Computed values

CaYCuSe3 [Cmcm] was studied in PET-OMat-S (machine-learned potential), where its lowest q = 0 optical phonon frequency ν_opt (minus sign if imaginary) equals 49.38 1/cm.